First-principles data

Formula & Space group & Case & Functional & Result \\
\hline
NaLiCu2O4 & P-1 & - & SevenNet-l3i5 (machine-learned potential) & polycrystalline transverse sound velocity 2.735 km s⁻¹; Debye characteristic temperature from elastic data 409.5 K \\
HfZrCN & P2$_1$/m & (010)-oriented surface, 8.1 Å thick & DFT (PBEsol) & electronic density of states near the Fermi level (within about 0.2 eV) 0.260 states/eV per atom \\